{"formula": "(100)-oriented tetragonal MgPt5Al2 surface", "sg": "I4/mmm", "case": "d_slab = 8.0 Å", "xc": "HSE12", "electron work function [eV]": 4.7}
{"formula": "monoclinic In3AlP2SbAs", "sg": "Cm", "xc": "DFT-r2SCAN", "hole conductivity effective mass (directional harmonic mean) [m0]": 0.167, "highest zone-center phonon frequency of the computed cell [cm^-1]": 372.0, "mixing enthalpy with respect to Cmm2 In3AlP2As2 and Cmm2 In3AlP2Sb2 [meV/atom]": 9.958}
{"formula": "monoclinic WAlO4", "sg": "C2/m", "case": "Au-for-W substitution, on 1 of 6 sublattice sites", "xc": "optB88-vdW", "calculated largest energy gap near the Fermi level [eV]": 0.582, "calculated E_gap (HOMO-LUMO) [eV]": 0.355}
{"formula": "full-Heusler MnCo2Sn", "case": "Nb-for-Sn substitution, on 1 of 8 sublattice sites", "xc": "DFT-r2SCAN", "a [angstrom]": 5.952, "average distance from the dopant site to its 8 nearest neighbors [angstrom]": 2.517, "volumetric strain based on volume per atom [%]": 0.060}
{"formula": "rhombohedral Pd6Ga8Al", "sg": "R-3", "xc": "DFT-PBEsol", "lowest zone-centre optic mode frequency (negative when imaginary) [cm^-1]": 72.22}
{"formula": "Cs2RuCl2Br4", "sg": "I4/mmm", "case": "neutral Cl-on-Br antisite, 36-atom cell, from the pure elements", "xc": "DFT-r2SCAN", "energy of formation [eV]": -0.3}
{"formula": "(110)-oriented tetragonal Sc2AsSb surface", "sg": "P4/mmm", "case": "d_slab = 11.2 Å", "xc": "PET-OMat-S (machine-learned potential)", "surface energy per unit area [J/m^2]": 0.5}
{"formula": "hexagonal Ti4AlSiN2", "sg": "P-6m2", "xc": "DFT-r2SCAN", "density of states within about 0.4 eV of the Fermi energy [states/eV per atom]": 0.426}
{"formula": "Ta3SiGe5", "sg": "C2", "xc": "PET-OMat-S (machine-learned potential)", "shear sound speed (polycrystalline) [km s⁻¹]": 3.001, "θD from the mean sound velocity [K]": 392.0}
{"formula": "LaCoGe", "sg": "P4/nmm", "case": "neutral Ge vacancy, 24-atom cell", "xc": "DFT-PBEsol", "density of states within about 0.4 eV of the Fermi energy [states/eV per atom]": 0.929, "spin polarization ratio near the Fermi energy [%]": 2.40, "largest local spin magnetic moment μ_spin [Bohr magnetons]": 0.159}
{"formula": "hexagonal Mg2PdAl", "sg": "P6_3/mmc", "xc": "vdW-DF-C09", "density of states within about 0.2 eV of the Fermi energy [states/eV per atom]": 0.320}
{"formula": "tetragonal protactinium(IV) chloride (PaCl4)", "sg": "I4_1/amd", "case": "(110) facet, d_slab = 11.7 Å", "xc": "SevenNet-0 (machine-learned potential)", "surface energy per unit area [J/m^2]": 0.1}
{"formula": "WMoSi2C4", "sg": "P3m1", "case": "(11-20) surface, 7.7 Å film", "xc": "r2SCAN+SOC", "remark": "doubtful: it includes the strain energy of another functional's geometry", "surface energy per unit area [J/m^2]": 2.1}
{"formula": "Sr2LuBiO6", "sg": "C2/m", "case": "neutral Lu-on-Sr antisite, 30-atom cell, from the pure elements", "xc": "vdW-DF-cx", "remark": "doubtful: it includes the strain energy of another functional's geometry", "energy of formation [eV]": -1.3}
{"formula": "tetragonal Ru4Al3B2", "sg": "P4/mmm", "case": "neutral Al-site vacancy (next to 4 Al, 2 B and 8 Ru), 36 atoms/cell", "xc": "DFT-HSE06", "density of states within about 0.4 eV of the Fermi energy [states/eV per atom]": 0.240}
{"formula": "CoPt2Cu", "sg": "I4/mmm", "xc": "DFT-r2SCAN", "enthalpy of formation [eV atom⁻¹]": -0.1}
{"formula": "rhombohedral MgPtO3", "sg": "R3c", "xc": "DFT-r2SCAN", "threshold energy for strong absorption (10 per micrometer) [eV]": 2.179, "optical reflectivity at a wavelength of 589 nm [%]": 33.24, "real part of the complex refractive index at 589 nm": 3.676, "k (589 nm)": 0.398, "real part of the complex refractive index at 193 nm": 1.229, "k (193 nm)": 1.199}
{"formula": "(100)-oriented orthorhombic Sc3SiSe2 surface", "sg": "Immm", "case": "d_slab = 7.6 Å", "xc": "PET-OMat-S (machine-learned potential)", "surface energy per unit area [J/m^2]": 1.1}
{"formula": "trigonal MnNi3Ga2", "sg": "P-3m1", "xc": "DFT-PBEsol", "a [angstrom]": 4.037, "unit-cell parameter c [angstrom]": 4.989, "ρ_calc [g/cc]": 8.738, "mean distance to the closest neighbouring atom [angstrom]": 2.444, "smallest interatomic separation [angstrom]": 2.419}
{"formula": "(11-20)-oriented rhombohedral CdZn4S2Te3 surface", "sg": "R3m", "case": "d_slab = 6.2 Å", "xc": "DFT (LDA)", "remark": "doubtful: it includes the strain energy of another functional's geometry", "surface energy per unit area [J/m^2]": 0.4}
{"formula": "(010)-oriented monoclinic SrSnS2 surface", "sg": "P2_1/m", "case": "d_slab = 10.4 Å", "xc": "DFT-HSE06", "calculated lowest direct band-gap energy E_dir [eV]": 1.211}
{"formula": "wolframite-type scandium orthotantalate", "sg": "P2/c", "case": "Mo-for-Ta substitution, on 1 of 4 sublattice sites", "xc": "DFT (LDA)", "M_tot per cell [Bohr magnetons]": 1, "largest local spin magnetic moment μ_spin [Bohr magnetons]": 0.682}
{"formula": "Cd2Ge2P3As", "sg": "C2", "xc": "DFT-HSE06", "bulk modulus B [GPa]": 71}
{"formula": "rhombohedral CaMgSbI", "sg": "R-3m", "case": "ultrathin sheet, number of layers: 1", "xc": "HSE06+D3", "calculated lowest direct band-gap energy E_dir [eV]": 2.743, "hole conductivity effective mass (directional harmonic mean) [m0]": 0.294}